DFT results

DFT-HSE06 predicts that LiB2CN (Pmma) has a calculated band gap of 2.79 eV.
DFT-HSE06 predicts that NaGe2N3 (Cmc2_1) has a calculated band gap of 4.07 eV.
DFT-HSE06 gives ScSCl (Pmmn) a calculated band gap of 3.09 eV.
r2SCAN+rVV10 predicts that RbTlTeO3 (P2_1/c) has a calculated band gap of 2.38 eV.